DFT results

Within r2SCAN with HSE06 band edges, a Ti monovacancy (V<sub>Ti</sub>) in titania(B) (space group C2/m) (Wyckoff 4i, x = 0.19, y = 0, z = 0.78, growth conditions giving the defect its lowest formation energy) is found to have an E<sub>f</sub>(q = -4, E<sub>F</sub> = E<sub>VBM</sub>) of 13.88 eV.
Within r2SCAN with HSE06 band edges, an Al-for-C substitution (Al<sub>C</sub>) in 2H-silicon carbide (growth conditions giving the lowest defect formation energy) is found to have an E<sub>f</sub>(q = +3, E<sub>F</sub> = E<sub>VBM</sub>) of 4.61 eV, an E<sub>f</sub>(q = +2, E<sub>F</sub> = E<sub>VBM</sub>) of 5.13 eV and an E<sub>f</sub>(q = +1, E<sub>F</sub> = E<sub>VBM</sub>) of 6.02 eV.